Computed values

| compound | case | functional | remark | stable charge with the Fermi level at the VBM of Si [e] | stable charge with the Fermi level at the CBM of Si [e] |
|---|---|---|---|---|---|
| normal Si-Si bond with added hydrogen near the Si(001)/SiO2 interface in model 3 | 1.6 Å into the Si from interface 1 | TASK | one site in one model; shallow levels aren't counted; the passivant doesn't stay bonded at the defect; the defect moves or rebonds away from this site | 0.00 | -1 |
| an N vacancy with added 2 H near the interface of Si3N4 on Si(001) | 0.1 Å into the Si from interface 1 | HSE06 | one site in one model; shallow levels aren't counted | 1 | 0.00 |